Computed values

According to rev-vdW-DF2, hexagonal ScBN2 (P-62m, hexagonal) has a volume per atom of 11 Å^3/atom.
According to r2SCAN, Ge2SiN4 (I-42d) (-2.25% biaxial strain in the (100) plane) has a c-axis lattice parameter of 6.466 angstrom, a calculated density of 5.197 g/cc, a mean nearest-neighbour (NN) spacing of 1.759 angstrom, a d_min(Si–first shell) of 1.725 angstrom, a largest Si–ligand distance in the first coordination shell of 1.732 angstrom and an out-of-plane strain normal to (100) of 2.482 %.